[MACE-MPA-0 (machine-learned potential)] CdPb4Te5(100) in C2/m, d_slab = 11.6 Å: surface energy per unit area = 0.27 J m-2
[rev-vdW-DF2] Ir7Sc4Ge6 in Im-3m, titanium incorporated on the scandium sublattice (TiSc), 1/8 substitution: density of electronic states g(E) within roughly 0.4 eV on either side of the Fermi level = 0.435 states/eV per atom
[DFT (PBEsol)] AuV2S4(110) in Imm2, d_slab = 6.1 Å: surface energy per unit area = 1.11 J m-2
[r2SCAN meta-GGA] Cs2SCl4Br2 in I4/mmm, selenium incorporated on the bromine sublattice (SeBr), 1/8 substitution: theoretical largest energy gap near the Fermi level = 1.585 eV
[DFT-LDA] 211 MAX phase AlTa2C, cobalt incorporated on the tantalum sublattice (CoTa), 1/16 substitution (remark: doubtful: it includes the strain energy of another functional's geometry): substitution energy E_sub = 2.14 eV
[HSE06 hybrid DFT] Bi2Si3O9 in P6_3/m, gadolinium incorporated on the bismuth sublattice (GdBi), 1/4 substitution: theoretical largest energy gap near the Fermi level = 5.297 eV, theoretical E_LUMO − E_HOMO = 5.297 eV, M_tot per cell = 7 μ_B, maximum local spin moment = 6.916 μ_B
[rev-vdW-DF2] Sn2VSe6 in C2/m, freestanding sheet, 1-layer slab: density of electronic states g(E) within roughly 0.2 eV on either side of the Fermi level = 0.476 states/eV per atom, spin polarization around the Fermi energy = 53.75 %, maximum local spin moment = 0.908 μ_B
[HSE06 hybrid DFT] Pt4Rh5CuRu10 in P3m1, dopants on mutually distant sites (remark: doubtful: it includes the strain energy of another functional's geometry): E(pair) − E(isolated defects) = -0.024 eV
[DFT (PBEsol)] Sn2ZrS2Se4 in Cm (remark: doubtful: it includes the strain energy of another functional's geometry): formation energy from the elements = -0.74 eV per atom
[r²SCAN+D3(BJ)] H3CdSI3 in P1, sheet, 2 layers: CBM effective mass = 0.42 m0
[DFT (PBEsol)] FeAl in Imma, (001) surface, 12.3 Å film: WF = 4.45 eV
[r2SCAN meta-GGA] hR24-WB3 in R-3m, vanadium incorporated on the tungsten sublattice, 25% V-doped: density of electronic states g(E) within roughly 0.4 eV on either side of the Fermi level = 0.104 states/eV per atom